Computed values

Calculations on TiP (P63/mmc) with PBEsol yield a net magnetic moment of 0.00 μB/atom. With r²SCAN, we obtain for AgAlSiSe4 (I-4) a net magnetic moment of 0.00 μB/atom. With r²SCAN, we obtain for SrZn₃O₄ (P6₃mc, no. 186) a net magnetic moment of 0.00 μB/atom. With r²SCAN, we obtain for LuAuTe₂ (P4̄2₁m, no. 113) a net magnetic moment of 0.00 μB/atom. With HSE06, we obtain for ZnGa2SiN4 (I-42m) a net magnetic moment of 0.00 μB/atom. Calculations on Ge₂BrCl₇ (Pm, no. 6) with rev-vdW-DF2 yield a net magnetic moment of 0.00 μB/atom. With r²SCAN, we obtain for Cs₂KScF₆ (Fm3̄m, no. 225) a net magnetic moment of 0.00 μB/atom. With PBEsol, we obtain for Zr3P2Te (P63/mmc) a net magnetic moment of 0.00 μB/atom. Calculations on TiTc₂Si (Fm3̄m, no. 225) with r²SCAN yield a net magnetic moment of 0.00 μB/atom. Calculations on La₃Pd₄Si₄ (Immm, no. 71) with r²SCAN yield a net magnetic moment of 0.00 μB/atom. With r²SCAN, we obtain for Na₃BaYbN (P3m1, no. 156) (remark: the magnetic order is undecided) a net magnetic moment of 0.03 μB/atom. Calculations on Li₂SbO(BO₃) (Cc, no. 9) with r²SCAN yield a net magnetic moment of 0.00 μB/atom. With r²SCAN, we obtain for MgZnSi₂O₆ orthopyroxene a net magnetic moment of 0.00 μB/atom. With PBEsol, we obtain for rhombohedral perovskite cesium germanium chloride a net magnetic moment of 0.00 μB/atom. Calculations on PdCu3Zn4 (Im-3m) with r²SCAN yield a net magnetic moment of 0.00 μB/atom. With r²SCAN, we obtain for CaPtGe (I4₁md, no. 109) a net magnetic moment of 0.00 μB/atom. With rev-vdW-DF2, we obtain for Ba₂OS (P4/nmm, no. 129) a net magnetic moment of 0.00 μB/atom. With r²SCAN, we obtain for NaPtH₂ (R3̄m, no. 166) a net magnetic moment of 0.00 μB/atom. With r²SCAN, we obtain for KCd6As4 (R-3m) a net magnetic moment of 0.00 μB/atom. With r2SCAN+rVV10, we obtain for Sr3Ru(CN)4 (Cm) a net magnetic moment of 0.00 μB/atom. With r²SCAN, we obtain for Rb₂SrHfO₄ (I4̄, no. 82) a net magnetic moment of 0.00 μB/atom. Calculations on Li3MgF2 (R-3m) with r2SCAN+rVV10 yield a net magnetic moment of 0.00 μB/atom. With LDA, we obtain for Sc₃ZnC (Pm3̄m, no. 221) a net magnetic moment of 0.18 μB/atom. Calculations on ScMo₃B₆ (Amm2, no. 38) with r²SCAN yield a net magnetic moment of 0.00 μB/atom.